Computed values

single Ru adatom on a 1.5% biaxially compressed Ru(0001) surface
functional: transition-state theory on RPBE with r2SCAN+rVV10's prefactor
remark: not checked against measurements; functionals disagree on its spin
per-path rate constant for hopping in the lowest-barrier direction at 25 °C: 57000 s⁻¹
per-path rate constant for hopping in the lowest-barrier direction at 100 °C: 2e+06 s⁻¹
per-path rate constant for hopping in the lowest-barrier direction at 250 °C: 1.1e+08 s⁻¹
per-path rate constant for hopping in the lowest-barrier direction at 400 °C: 1.1e+09 s⁻¹